{"compound": "ordered Mo0.25W0.75", "space_group": "Immm", "method": "PBEsol+DMFT", "largest screened d-shell local moment in the paramagnetic phase [μB]": 0.050, "maximum instantaneous local moment of a d shell [μB]": 1.714, "quasi-particle mass in units of the bare band mass": 1.027}
{"compound": "Ag2AsPSn", "space_group": "P2/m", "system": "superlattice with 1/1 periodicity", "method": "DFT (PBEsol)", "E_f [eV/atom]": 0.10}
{"compound": "La4Zn2Al", "space_group": "R-3m", "method": "PET-OMat-S (machine-learned potential)", "Hill shear modulus [GPa]": 11.90, "polycrystalline Young's modulus (Hill) [GPa]": 32.20, "second-order elastic constant C11 [GPa]": 57.77, "second-order elastic constant C12 [GPa]": 36.11, "second-order elastic constant C13 [GPa]": 16.96, "second-order elastic constant C33 [GPa]": 73.69}
{"compound": "NiSi (nickel silicide)", "space_group": "Pmmn", "method": "PBEsol+DMFT", "largest screened d-shell local moment in the paramagnetic phase [μB]": 0.015, "maximum instantaneous local moment of a d shell [μB]": 0.969, "quasi-particle mass in units of the bare band mass": 1.112}
{"compound": "Ta2WAl intermetallic", "space_group": "P4/mmm", "method": "r²SCAN+SOC", "DOS near EF (about ±0.4 eV) [states/eV per atom]": 0.502}
{"compound": "Mg2C (magnesium carbide)", "space_group": "Fm-3m", "method": "HSE06 hybrid DFT", "E_f [eV/atom]": 0.21}
{"compound": "Cr4Mn6AlIn intermetallic", "space_group": "P4/mmm", "system": "superlattice with 1/1 periodicity", "method": "HSE06 hybrid DFT", "calculated electronic band gap [eV]": 0.00}
{"compound": "PbZnSe2 (lead zinc selenide)", "system": "freestanding sheet, 2L, θ = 180°, Se atop Se", "method": "mBEEF", "remark": "doubtful", "work function φ [eV]": 2.71}
{"compound": "MgCdSe2", "space_group": "I-42d", "method": "r2SCAN meta-GGA", "E_f [eV/atom]": -1.11}
{"compound": "As2CuLaNaNi", "space_group": "P3m1", "system": "superlattice with 1/1 periodicity", "method": "OFR2", "mean atomic volume [Å^3/atom]": 19.8}
{"compound": "Ti4GeB2P", "space_group": "P-6m2", "method": "DFT (PBEsol)", "mean atomic volume [Å^3/atom]": 13.5}
{"compound": "Hf2Ti2Fe3Ir intermetallic", "space_group": "P4mm", "system": "superlattice with 2/2 periodicity", "method": "DFT-LDA", "remark": "doubtful", "Hill shear modulus [GPa]": 70.76, "polycrystalline Young's modulus (Hill) [GPa]": 191.6, "max. Γ phonon freq. (computed cell) [cm⁻¹]": 346.5, "VRH Poisson's ratio": 0.354, "longitudinal wave velocity of the polycrystalline aggregate [km/s]": 5.055, "transverse elastic wave velocity in the polycrystal [km/s]": 2.405}